Simulation summary

Mg₁₅ZnO₁₆ in Im3̄m by r2SCAN+rVV10 → calculated band-gap energy 5.19 eV
β-Ag2Te in P21/c by r2SCANh → total magnetic moment per atom 0.00 Bohr magnetons per atom
MgTlAs in R3̄m by rev-vdW-DF2 → formation enthalpy -0.36 eV/atom
Y₈O₁₀(O₂)F₂ in C2/m by a learned potential, at 300 K with vibrations, on a structure that the potential relaxed and DFT didn't → finite-temperature volume V at 300 K (MLIP, vibrations included) 13.20 Å^3/atom
MnTa₃S₆ in Cmc2₁ by r2SCAN+rVV10 → atomic volume 19.4 Å^3/atom
wurtzite BeTe in P6₃mc, Te-site Sb (Sb_Te) by r2SCAN, against HSE06's band edges → depth of the impurity acceptor level above the top of the valence band 0.28 eV, deepest defect level measured from the nearest band edge 0.28 eV
Sr2CrWO6 in I4/m by r²SCAN → total magnetic moment per atom 0.20 Bohr magnetons per atom
Ni₂In₂O₇ in Imma by r²SCAN → D_calc 6.90 g/cm3, decomposition energy ΔEd (compound minus competing phases) 68 meV/atom, cohesive energy Ec 4.38 eV/atom
PdPtSe2 in Pmna by r²SCAN → formation enthalpy -0.37 eV/atom
9R-SiC by a calculation of effective masses (r2SCAN on HSE06's structure, without spin-orbit coupling) → energy separation between the highest and second-highest valence bands at the VBM k-point 0.00 eV
MgSnS₂ in R3̄m by r2SCAN+rVV10 → total magnetic moment per atom 0.00 Bohr magnetons per atom
Y₅TaN₆ in C2/m by GGA-PBEsol → calculated band-gap energy 0.00 eV